DFT results

DFT-r2SCAN predicts that PdAu2 (space group I4/mmm, tetragonal) has an Au NQCC (absolute value) of 6.27 MHz and a highest Au NQR frequency of 3.13 MHz.